Simulation summary

compound; space group; theory; enthalpy of formation [eV atom⁻¹]
NbMn6Os3; R32, no. 155; r2SCAN; -0.08